Crystal & Symmetry & Theory & Remark & Result & lab value \\
\hline
Co1 Ni1 & P4/nmm & HISS & - & density of states within about 0.2 eV of the Fermi energy 0.314 states/eV per atom; spin polarisation near the Fermi level -44.48 %; maximum spin magnetic moment on a single atom 2.010 μB & Co1 Ni1 (Fm-3m): ordered moment = 1.8 μB (for Co, neutron diffraction) \\
In2Al3P4Sb & Imm2 & MS2 & doubtful: it includes the strain energy of another functional's geometry & formation energy from the elements -0.43 eV/atom & - \\